wurtzite ZnO [P63mc], P on O's site, charge 0, spin 1/2, about C1 symmetry, nucleus: Zn with 3 O at 1.94 to 1.97 Å and 1 P at 2.27 Å, 2.27 Å from the atom with the most spin; HSE (remark: the isotropic part lacks core polarization); isotropic hyperfine coupling constant of ⁶⁷Zn 16.3 MHz; axial hyperfine parameter b(⁶⁷Zn) (where A∥ = a + 2b) 5.74 MHz
InGaZnO4 (indium gallium zinc oxide) [P2/m, no. 10], pair made of substitutional W on the In site and a Ga-site vacancy, Ga and Zn ordered in rows, charge +2, spin 1, on the In site with 6 O at a mean 2.19 Å, about C1 symmetry, nucleus: Zn with 4 O at 1.92 to 2.00 Å, 4.09 Å from the atom with the most spin; r2SCAN on HSE06 geometries (remark: the isotropic part lacks core polarization); isotropic hyperfine coupling constant of ⁶⁷Zn -16.1 MHz; axial hyperfine parameter b(⁶⁷Zn) (where A∥ = a + 2b) 2.70 MHz